First-principles data

r2SCAN run on tetragonal NbNi2 [I4/mmm, #139] finished: formation enthalpy = -0.24 eV per atom
rSCAN run on Li2CdIn [F-43m] finished: formation enthalpy = -0.34 eV per atom
LDA run on monoclinic ordered Mg0.4Zn0.4Cd0.2S [Cm, #8] (remark: doubtful: it includes the strain energy of another functional's geometry) finished: formation enthalpy = -1.08 eV per atom
HSE06 run on Sr3PBr3 [Pm-3m] finished: formation enthalpy = -2.01 eV per atom
PBEsol run on Pd5Sn [C2/m] finished: formation enthalpy = -0.38 eV per atom
LDA run on Tl2SCl6 [Fm-3m] finished: formation enthalpy = -0.77 eV per atom
PBEsol run on tetragonal GaAlPN [P-4m2, #115] finished: formation enthalpy = -0.52 eV per atom
PBEsol run on cubic Nb6IrAl [Pm-3, #200] finished: formation enthalpy = -0.34 eV per atom
HSE06 run on orthorhombic Ta5Pd [Cmmm, #65] finished: formation enthalpy = -0.11 eV per atom
SevenNet-0 (machine-learned potential) run on trigonal Th2N2Se [P-3m1, #164] finished: formation enthalpy = -1.97 eV per atom
LDA run on cubic MgScPdIn [F-43m, #216] finished: formation enthalpy = -0.60 eV per atom
MS0 run on orthorhombic BaAl2Se4 [Cccm, #66] (remark: doubtful: it includes the strain energy of another functional's geometry) finished: formation enthalpy = -1.46 eV per atom
MACE-MPA-0 (machine-learned potential) run on rhombohedral ScMnFeCo3 [R3m, #160] finished: formation enthalpy = -0.16 eV per atom
MS1 run on tetragonal ordered Cd0.75Zn0.25Se [P-4m2, #115] finished: formation enthalpy = -0.62 eV per atom
MS-B86bl run on SrAuAs [P63/mmc] finished: formation enthalpy = -0.98 eV per atom
optPBE-vdW run on orthorhombic ordered Mg0.75Hg0.25O [Imm2, #44] finished: formation enthalpy = -2.17 eV per atom
MACE-MPA-0 (machine-learned potential) run on beta-Bi2Pd finished: formation enthalpy = -0.23 eV per atom
MS1 run on MgBeSi2P4 [I-4] finished: formation enthalpy = -0.44 eV per atom
HSE06 run on tetragonal Ti2ZnSn [I-4m2, #119] finished: formation enthalpy = -0.24 eV per atom
PBEsol run on cubic lead chloride (PbCl2) [Fm-3m, #225] finished: formation enthalpy = -1.18 eV per atom; vs measured: PbCl2 (C23, Pnma): formation enthalpy -359.4 kJ/mol (298.15 K)
HSE06 run on tetragonal Mg2AgInSe4 [I-42m, #121] finished: formation enthalpy = -0.98 eV per atom
HSE06 run on RuMnTe4 [P2/m] (remark: doubtful: it includes the strain energy of another functional's geometry) finished: formation enthalpy = -0.26 eV per atom
PET-OMAD-S (machine-learned potential) run on cubic Mg3PBr3 [Pm-3m, #221] finished: formation enthalpy = -1.20 eV per atom
SCAN run on rhombohedral Pb3HgSnS5 [R3m, #160] (remark: doubtful: it includes the strain energy of another functional's geometry) finished: formation enthalpy = -0.45 eV per atom
r2SCAN run on trigonal Zr3TeSe5 [P31m, #157] (remark: doubtful: it includes the strain energy of another functional's geometry) finished: formation enthalpy = -1.50 eV per atom
r²SCAN-L run on AgNi2Si [I4/mcm] (remark: doubtful: it includes the strain energy of another functional's geometry) finished: formation enthalpy = -0.02 eV per atom
MACE-MPA-0 (machine-learned potential) run on Lu2Hf2O5Se2 [I4/mmm] finished: formation enthalpy = -3.17 eV per atom
r2SCAN run on tetragonal Sr2Cu2NiO2Se2 [I4/mmm, #139] finished: formation enthalpy = -1.49 eV per atom
r2SCAN run on rhombohedral C3GeSi10 [R3m, #160] finished: formation enthalpy = 0.36 eV per atom
PBEsol run on Ta4Ge3P [C2] finished: formation enthalpy = -0.31 eV per atom
rev-vdW-DF2 run on cubic YZrLi2 [Fm-3m, #225] finished: formation enthalpy = 0.33 eV per atom
r2SCAN run on orthorhombic MgCd2Se3 [Cmc21, #36] finished: formation enthalpy = -1.00 eV per atom